First-principles data

SrZnSbH (P3m1) by GGA-PBEsol -> harmonic mean of the directional hole effective masses 0.601 m₀, isotropic shear modulus μ (Hill approximation) 34.34 GPa, E$_{VRH}$ 83.34 GPa, C$_{11}$ 119.2 GPa, C$_{12}$ 34.44 GPa
lithium magnesium zinc arsenide (Li$_2$MgZnAs$_2$) (#115) by GGA-PBEsol -> softest optical mode frequency at q = 0 (negative if unstable) 100.7 cm⁻¹
AuAlS2 (P2/c) by r2SCAN meta-GGA -> atomic volume 18.8 Å³/atom
Ga$_2$ZnSe$_3$Te (#1) by r2SCAN meta-GGA -> D$_{calc}$ 5.218 g cm⁻³, avg. NN distance r$_{NN}$ 2.462 Å, length of lattice vector a 5.678 Å, lattice parameter b 5.711 Å, unit-cell edge length c 6.799 Å, average bond length from Ga to its 4 closest atoms 2.477 Å
Cu2CdPbS2Se2 (C2) by PET-OMAD-S (machine-learned potential) -> B$_0$ 60 GPa
AuInTe2 (P1) by r2SCAN meta-GGA -> formation enthalpy -0.28 eV atom⁻¹
PoTeSe$_4$ (#5) by PET-MAD-S 1.6+D3(BJ) (machine-learned potential) -> isotropic shear modulus μ (Hill approximation) 9.05 GPa, E$_{VRH}$ 23.64 GPa, ω$_{max}$(Γ) of the simulation cell 207.7 cm⁻¹, energy relative to the composition-weighted average of TeSe$_2$ and PoSe$_2$ in their C2 forms 4.358 meV/atom, ν$_{VRH}$ 0.306
intermetallic Zr$_2$Sn (#129) by HSE12s -> calculated E$_g$ 0.00 eV
intermetallic TiPdPtAu (#119) by WC -> density of states N(E) averaged over approximately E$_F$ ± 0.2 eV 0.402 states/eV per atom, mean magnitude of the group velocity on the Fermi surface 4.695 10⁵ m/s
barium magnesium oxide (BaMg$_2$O$_3$) (#71), under an applied pressure of 12 GPa by GGA-PBEsol -> atomic volume 12.0 Å³/atom
sodium lithium iron oxide (NaLi$_2$Fe$_3$O$_6$) (#12) by HSE06 hybrid DFT -> net spin moment 1.25 Bohr magnetons per atom
intermetallic Hf$_3$Sn (#221) by r2SCAN-L -> atomic volume 21.6 Å³/atom
Zr4Ta4Si3Ge (I4mm) by r2SCAN meta-GGA -> D$_{calc}$ 9.425 g cm⁻³, avg. NN distance r$_{NN}$ 2.748 Å, length of lattice vector a 5.423 Å, unit-cell edge length c 14.92 Å, average bond length from Ge to its 9 closest atoms 2.789 Å, average bond length from Si to its 9 closest atoms 2.773 Å
indium gallium phosphide (InGa$_6$P$_7$) (#44), +1.6% equibiaxial strain in (001) by GGA-PBEsol -> static relative permittivity 13.3
Ti4IrAu (P4/mmm), on the lattice of Ti4IrCu by DFT-LDA -> density of states N(E) averaged over approximately E$_F$ ± 0.2 eV 0.495 states/eV per atom
strontium silver germanide (SrAgGe$_3$) (#107) by r2SCAN meta-GGA -> ρλ along the c-axis 98.85 10⁻¹⁶ Ω m²
Ge2Y2S5 (P-3m1) by rVV10 (remark: without LO-TO splitting) -> highest Γ-point phonon frequency 296 cm⁻¹
Ge$_6$SiC (#156), +1.5% equibiaxial strain in (0001) by PET-OMAD-S (machine-learned potential) (remark: without LO-TO splitting) -> highest Γ-point phonon frequency 611 cm⁻¹
lithium strontium zinc fluoride (LiSrZnF$_6$) (#149), +0.75% equibiaxial strain in (0001) by GGA-PBEsol (remark: without LO-TO splitting) -> highest Γ-point phonon frequency 449 cm⁻¹
Zn$_3$MgSTe$_3$ (#160), fixed CdZn$_3$STe$_3$ cell by HSE06 hybrid DFT -> calculated E$_g$ 2.06 eV
intermetallic Zn$_2$Cu (#129), -1.2% equibiaxial strain in (001) by DFT-LDA -> density of states N(E) averaged over approximately E$_F$ ± 0.2 eV 0.213 states/eV per atom
KrCl$_2$ (krypton dichloride) (#136) by BEEF-vdW -> calculated E$_g$ 2.95 eV
Ir7Zn (Fm-3m) by GGA-PBEsol -> atomic volume 14.0 Å³/atom
K2PbF2Cl2 (I4/mmm) by r2SCAN meta-GGA (remark: without LO-TO splitting) -> highest Γ-point phonon frequency 209 cm⁻¹